hydroxylated m-HfO2(-111) with terminal and bridging OH coverages of 2.3 and 2.3 nm⁻², surface O atom (bonded to 3 Hf, and to Hf of the adsorbate; 1.2 Å below the adsorbate-free surface's top heavy atom) beside intact adsorbed Hf(OiPr)4, surface concentration Γ = 0.57 nm⁻² / r2SCAN ΔSCF on r2SCAN+rVV10 geometries (remark: its lab check passed, but had no case like this) / BE(O 1s) relative to E_vac of the surface prior to adsorption (single-line experimental calibration): 535.05 eV / O 1s binding energy shift relative to the substrate peak: -0.16 eV / ΔBE_initial(O 1s) vs. substrate peak: -0.20 eV / ΔBE_final(O 1s) vs. substrate peak: 0.04 eV
pristine Cu2O (111) facet, O atom (bonded to H and C) of intact adsorbed HCOOH, surface concentration Γ = 0.81 nm⁻² / PBEsol ΔSCF on r2SCAN+rVV10 geometries (remark: its lab check passed, but had no case like this; another termination may be more stable; the surface is metastable, as it has a lower form; partly dissociated, with a bond stretched by over 18%; includes a rearrangement of the slab; less sure, as electrons probably drifted into a level that the hole pulls down) / BE(O 1s) relative to E_vac of the surface prior to adsorption (single-line experimental calibration): 537.93 eV / O 1s binding energy shift relative to the substrate peak: 1.92 eV
hydroxylated wurtzite ZnO(0001), with 5.6 bridging OH per nm², O atom (bonded to C, and to Zn of the surface; O-C 1.30 Å, O-surface Zn 2.07 Å) of intact adsorbed Mo(CO)6, coverage 0.92 per nm² / r2SCAN ΔSCF on r2SCAN+rVV10 geometries (remark: its lab check passed, but had no case like this; the slab has an unscreened polarization field; the slab's own field lowers the top's lines by roughly 0.2 eV against the substrate's; a bond of the surface opens) / BE(O 1s) relative to E_vac of the surface prior to adsorption (single-line experimental calibration): 533.98 eV / O 1s binding energy shift relative to the substrate peak: 0.70 eV / ΔBE_initial(O 1s) vs. substrate peak: 0.20 eV
dehydrated amorphous SiO2 with strained, exposed Si sites and 1.4 free OH/nm², surface O atom (bonded to Si, and to Si of the adsorbate; 0.9 Å below the adsorbate-free surface's top heavy atom) beside reacted SiH3(NMe2) (split into C2H8NSi (on O) and H (on Si)), surface concentration Γ = 0.69 nm⁻² / r2SCAN ΔSCF on r2SCAN+rVV10 geometries (remark: its lab check passed, but had no case like this; one small patch, and a learned potential made the glass; the surface is metastable, as it has a lower form; other products may be lower) / BE(O 1s) relative to E_vac of the surface prior to adsorption (single-line experimental calibration): 537.90 eV / O 1s binding energy shift relative to the substrate peak: -0.27 eV / ΔBE_initial(O 1s) vs. substrate peak: -0.20 eV / ΔBE_final(O 1s) vs. substrate peak: -0.07 eV
Ir(111), with a quarter layer of O in fcc hollows (2×2), O atom (bonded to W) of intact adsorbed WOCl4, coverage 0.98 per nm² / PBEsol ΔSCF on r2SCAN+rVV10 geometries (remark: its lab check passed, but had no case like this; partly dissociated, with a bond stretched by over 18%; at best metastable, as a reacted form is lower; a bond of the surface opens) / binding energy of the O 1s photoemission line (zero at the Fermi level, calibrated using one measured line): 529.95 eV
clean monoclinic ZrO2(-111) surface, surface O atom (bonded to 2 Zr, and to Si of the adsorbate; 0.1 Å above the adsorbate-free surface's top heavy atom) beside intact adsorbed SiH2Cl2, surface concentration Γ = 0.75 nm⁻² / PBEsol ΔSCF on r2SCAN+rVV10 geometries (remark: its lab check passed, but had no case like this; at best metastable, as a reacted form is lower) / BE(O 1s) relative to E_vac of the surface prior to adsorption (single-line experimental calibration): 535.95 eV / O 1s binding energy shift relative to the substrate peak: 0.61 eV
bare α-Al2O3(1-102), surface O atom (bonded to H and 3 Al; donating an H bond to Br; 0.1 Å above the adsorbate-free surface's top heavy atom) beside reacted HBr (split into Br (on Al) and H (on O)), coverage 0.82 per nm² / r2SCAN ΔSCF on r2SCAN+rVV10 geometries (remark: its lab check passed, but had no case like this; other products may be lower) / BE(O 1s) relative to E_vac of the surface prior to adsorption (single-line experimental calibration): 537.70 eV / O 1s binding energy shift relative to the substrate peak: 1.69 eV / ΔBE_initial(O 1s) vs. substrate peak: 1.32 eV / ΔBE_final(O 1s) vs. substrate peak: 0.37 eV
clean rutile TiO2(110), surface O atom (bonded to 3 Ti, and to Hf of the adsorbate; 1.2 Å below the adsorbate-free surface's top heavy atom) beside reacted Hf(NMe2)4 (split into C6H18HfN3 (on O and Ti) and C2H6N (on Ti)), surface concentration Γ = 0.87 nm⁻² / PBEsol ΔSCF on r2SCAN+rVV10 geometries (remark: its lab check passed, but had no case like this; other products may be lower) / BE(O 1s) relative to E_vac of the surface prior to adsorption (single-line experimental calibration): 536.28 eV / O 1s binding energy shift relative to the substrate peak: 0.16 eV
β-Si3N4(0001) termination carrying 6.0 OH + 6.0 NH per nm², surface O atom (bonded to H and Si, and to Ga of the adsorbate; donating an H bond to N; level with the adsorbate-free surface's top heavy atom) beside intact adsorbed GaEt3, surface concentration Γ = 0.67 nm⁻² / r2SCAN ΔSCF on r2SCAN+rVV10 geometries (remark: its lab check passed, but had no case like this; the surface is metastable, as it has a lower form) / BE(O 1s) relative to E_vac of the surface prior to adsorption (single-line experimental calibration): 537.98 eV
(0001) face of hexagonal-phase La2O3 after hydroxylation, with OH at an areal density of 10.0 nm⁻², surface O atom (bonded to 4 La; 3.1 Å below the adsorbate-free surface's top heavy atom) beside intact adsorbed HCOOH, surface concentration Γ = 0.83 nm⁻² / HSE06 ΔSCF on r2SCAN+rVV10 geometries (remark: its lab check passed, but had no case like this; one of several forms of this termination; the surface is metastable, as it has a lower form; at best metastable, as a reacted form is lower; a bond of the surface opens; a little less sure, as it converged slowly) / BE(O 1s) relative to E_vac of the surface prior to adsorption (single-line experimental calibration): 531.72 eV
O(2×2)/Ru(0001) surface with hcp-site O at 1/4 ML coverage, O atom (bonded to C and Hf; one of 2 alike) of intact adsorbed Hf(OtBu)4, surface concentration Γ = 0.57 nm⁻² / r2SCAN ΔSCF on r2SCAN+rVV10 geometries (remark: its lab check passed, but had no case like this; a bond of the surface opens) / binding energy of the O 1s photoemission line (zero at the Fermi level, calibrated using one measured line): 530.49 eV
hydroxylated (010) surface of β-Ga2O3 with OH densities of 5.8 nm⁻² (terminal) and 5.8 nm⁻² (bridging), O atom (in C4H10GaO; bonded to C and Ga, and to Ga of the surface; accepting an H bond from O) of the adsorbed product of the step O-GaEt2* + N2O → O-GaEt(OEt)* + N2 (earlier: GaEt3 binds at O-H and loses Et as C2H6), surface concentration Γ = 0.73 nm⁻² / HSE06 ΔSCF on r2SCAN+rVV10 geometries (remark: its lab check passed, but had no case like this; the product may have lower forms) / BE(O 1s) relative to E_vac of the surface prior to adsorption (single-line experimental calibration): 536.88 eV / O 1s binding energy shift relative to the substrate peak: 1.12 eV
bare θ-TaN(0001), ending in Ta, O atom (bonded to 3 Ta of the surface; one of 2 alike) of reacted MoO2Cl2 (split into ClMo (on Ta), 2 × O (on Ta) and Cl (on Ta)), surface concentration Γ = 1.12 nm⁻² / RPBE ΔSCF on r2SCAN+rVV10 geometries (remark: its lab check passed, but had no case like this; the surface is metastable, as it has a lower form; other products may be lower) / binding energy of the O 1s photoemission line (zero at the Fermi level, calibrated using one measured line): 530.47 eV